Simulation summary

monoclinic RbAgHfTe2S [P21/m, no. 11], (10-1) surface plane by r²SCAN -> surface formation energy 0.2 J/m^2
monoclinic Ca8As2S5 [C2/m, no. 12], (104) surface plane by r²SCAN (remark: may be polar) -> surface formation energy 0.6 J/m^2
rhombohedral Rb3LaIrO6 [R-3c, no. 167], (11-20) surface plane by r²SCAN -> surface formation energy 0.3 J/m^2
tetragonal VW4 [I4/mmm, no. 139], (103) surface plane by r²SCAN -> surface formation energy 3.8 J/m^2
triclinic Cs4Li4Cu2Ga2Se5S3 [P1, no. 1], (001) surface plane by r²SCAN (remark: may be polar) -> surface formation energy 0.9 J/m^2
tetragonal Ba3SrCa2Mo2O12 [P-4m2, no. 115], (110) surface plane by r²SCAN -> surface formation energy 1.0 J/m^2
cubic Li3Ni2Zn8 [I-43m, no. 217], (211) surface plane, ISPIN = 1 by r²SCAN -> surface formation energy 1.1 J/m^2
orthorhombic HfIr [Cmcm, no. 63], (010) surface plane by r²SCAN -> surface formation energy 1.9 J/m^2